DFT results

- anatase TiO2(001) hydroxylated to 4.7 terminal OH groups/nm², F atom (bonded to 2 Ti of the surface) of reacted NF3 (split into NO (with O from the slab, with no bond to the surface) and 3 × F (on Ti)), adsorption density 0.78 nm⁻²: r2SCAN+rVV10 (remark: the real surface's full reconstruction is left out; other products may be lower) min. F-Ti bond length (to surface) 1.90 angstrom, longest F–Ti bond length to the surface 2.01 angstrom, height along the surface normal, measured from the adsorbate-free slab's topmost heavy atom -1.6 angstrom